Computed values

r²SCAN run on TiCu4In [F-43m, cubic] finished: shortest Cu–Cu distance = 2.44 Å, minimum Cu–In interatomic distance = 2.87 Å, minimum Ti–Cu interatomic distance = 2.87 Å